a free-standing (010) film of 6 cation layers cut from monoclinic (P21/c) HfO2, bare by r2SCAN+rVV10 (remark: not checked against measurements) -> surface energy (mean of both faces) 1.80 J/m², energy relative to the bulk monoclinic (P21/c) phase 492.2 meV per cation, magnitude of the difference between its faces' vacuum levels 0.00 eV
unsupported (011) nanosheet comprising 4 cationic layers of orthorhombic Pca21-ZrO2, polar axis c, with 1 × (F⁻ added on the positive face and O replaced by F on the negative face) per 38 Å² cell by PBEsol on r2SCAN+rVV10 geometries (remark: not checked against measurements) -> surface energy (mean of both faces, relative to the crystal and free HF and H2O at 0 K) 0.76 J/m², energy relative to the bulk monoclinic (P21/c) phase and free HF and H2O at 0 K 500.5 meV per cation, energy of the crystal that it was cut from relative to the bulk monoclinic (P21/c) phase 52.3 meV per cation, vacuum level at the polarization's positive face minus that at its negative face 1.68 eV
t-Hf0.5Zr0.5O2 (110) slab in vacuum (P42/nmc, 6 cation layers), indexed on a 3.6 × 3.6 × 5.2 Å cell, Hf and Zr in alternate planes, with 1 NH3 taken up on each face per 26 Å² cell by r2SCAN+rVV10 (remark: not checked against measurements; it may have no barrier to the lower form; only metastable) -> surface energy (mean of both faces, relative to the crystal and free NH3 at 0 K) 1.36 J/m², energy relative to the bulk monoclinic (P21/c) phase and free NH3 at 0 K 465.7 meV per cation, energy change from the bare film (per NH3 taken up, negative if favorable) -1.364 eV, energy above the lowest structure found for this film 103 meV per cation